Computed values

| compound | space group | functional | remark | result |
|---|---|---|---|---|
| HgZnS2 | Cm, no. 8 | LDA | - | direction-averaged hole mass mh (harmonic mean) 0.203 m0 |
| PbTiSe3 | P-1, no. 2 | PBEsol | - | cell volume per atom 24 Å3/atom |
| BaZrAs2O8 | P-3 | SCAN | doubtful: it includes the strain energy of another functional's geometry | heat of formation -2.4 eV/atom |
| LaPtSb | P63mc, no. 186 | MACE-MPA-0 (machine-learned potential) | - | C44 36.91 GPa; Poisson's ratio (Voigt–Reuss–Hill average) 0.326; longitudinal wave velocity of the polycrystalline aggregate 3.635 km s⁻¹; vt (polycrystal) 1.847 km s⁻¹; θD from the mean sound velocity 208.0 K |